Calculated properties

1. C10Br8N2 (space group No. 14), at p = 1 GPa: r²SCAN+D3(BJ) a-axis lattice constant 5.904 angstrom, b lattice parameter 10.44 angstrom, unit-cell parameter c 12.46 angstrom, D_calc 3.407 g/cm³, average nearest-neighbor distance 1.580 angstrom, d_min(N–first shell) 1.174 angstrom
2. Ge3Se2S (space group No. 38): r²SCAN+rVV10 computed VBM–CBM gap 0.00 eV
3. NaSbO3 (space group No. 63), +2% uniaxial deformation along [010]: LAK computed smallest direct gap 1.766 eV; vs experimental value: unstrained NaSbO3 (ilmenite, R-3): band gap = 3.6 eV
4. BaCuSO (space group Pmmm), +1.5% uniaxial strain along [001], other dimensions held: HSE03+SOC computed VBM–CBM gap 0.00 eV
5. Al2P4N3As3 (space group Amm2): HSE06+D3(BJ) (remark: doubtful: it includes the strain energy of another functional's geometry) E_f 0.17 eV per atom
6. SrIr2O6 (space group No. 162), +2.25% uniaxial deformation along [0001]: DFT-PBEsol volume 14.1 A^3/atom
7. HgZn3S4 (space group No. 156): Stillinger-Weber (force field) volume 21.1 A^3/atom
8. NiGaGe2O6 (space group No. 146): DFT-PBEsol net magnetization 0.15 μ_B/atom
9. Pt2B (space group No. 194): DFT-HSE06 volume 12.7 A^3/atom
10. CuW3 (space group No. 71), at the lattice parameters of TiW3: DFT-PBEsol electronic density of states near the Fermi level (within about 0.2 eV) 0.771 states/eV per atom, ⟨v_F⟩ 3.679 10⁵ m/s
11. CaH2 (space group No. 225), +1% (001) biaxial strain, out-of-plane dimension fixed: BLYP+D3 computed VBM–CBM gap 0.46 eV
12. RuInF6 (space group No. 166): DFT-HSE06 (remark: not the ground state) maximum site-projected spin moment 1.890 μB
13. InAl2B2Sb4As (space group No. 44): DFT-PBEsol E_f 0.16 eV per atom
14. MnNi2 (space group No. 11), +1.5% uniaxial deformation along [100]: DFT-PBEsol net magnetization 0.00 μ_B/atom
15. YPdGa (space group No. 189), -2.4% (0001) biaxial strain, out-of-plane dimension fixed: r²SCAN-L (remark: doubtful) electronic density of states near the Fermi level (within about 0.2 eV) 0.666 states/eV per atom, E_strain 18.09 meV/atom
16. Ta4FeP (space group No. 124), -2.4% (001) biaxial strain: DFT-PBEsol volume 14.9 A^3/atom